We ran r2SCAN+rVV10 on a fcc Al(100)/hexagonal CaTa4O11(10-12) stack and found that its shortest distance across the interface is 1.78 Å and its interfacial dipole shift is 0.335 eV.

When a fcc Cu(110)/cubic CsAu(110) Schottky contact is calculated with r2SCAN+rVV10 with HSE06 band edges (remark: this method failed a lab check: a barrier's change between two metals on one substrate), the Schottky barrier Φ_n is 0.0419 eV and the Schottky barrier Φ_p is 1.03 eV.

When an α2-Ti3Al(20-21)/loellingite FeAs2(010) stack is calculated with r2SCAN+rVV10 (remark: this method failed a lab check: work of separation), the work of separation is 3.38 J m⁻².

We ran r2SCAN+rVV10 on a cubic Ca(111)/β-Lu2Si2O7(110) stack (remark: this method failed a lab check: work of separation) and found that its work of separation is 1.08 J m⁻².

When a fcc Al(100)/PbFCl-type NdOCl(001) stack is calculated with r2SCAN+rVV10, the shortest distance across the interface is 3.19 Å and the interfacial dipole shift is 0.331 eV.

When P63/mmc WS2(0001) on 6H SiC(0001)B is calculated with r2SCAN+rVV10 with HSE06 band edges, the valence-band offset (WS2 minus SiC) is 0.230 eV and the conduction-band offset (WS2 minus SiC) is -1.18 eV.

When an orthorhombic Sb2S3(100)/orthorhombic Sr3As4(110) stack is calculated with r2SCAN+rVV10, the work of separation is 0.723 J m⁻², the shortest distance across the interface is 2.68 Å and the interfacial dipole shift is 0.941 eV.

We ran r2SCAN+rVV10 on P21/c Ag2SiS3(001) on P4/nmm BaZrN2(001) and found that its work of separation is 0.948 J m⁻², its shortest distance across the interface is 2.05 Å and its interfacial dipole shift is 1.60 eV.

When the orthorhombic CsCuO(100)/triclinic HfZrO4(001) [baddeleyite (001)] interface is calculated with r2SCAN+rVV10 with HSE06 band edges, the valence-band offset (CsCuO minus HfZrO4) is 2.67 eV and the conduction-band offset (CsCuO minus HfZrO4) is -0.516 eV.

When a hexagonal TaB2(10-11)/rock-salt MgO(100) stack is calculated with r2SCAN+rVV10 (remark: this method failed a lab check: work of separation), the work of separation is 0.964 J m⁻².

When the orthorhombic La3TaO7(110)/cubic GaAs(111)A interface, fit 2 is calculated with r2SCAN+rVV10 with HSE06 band edges, the valence-band offset (La3TaO7 minus GaAs) is -2.78 eV and the conduction-band offset (La3TaO7 minus GaAs) is 0.838 eV.

When a cubic LuRh2(110)/cubic La2Hf2O7(110) stack is calculated with r2SCAN+rVV10 (remark: this method failed a lab check: work of separation), the work of separation is 1.43 J m⁻².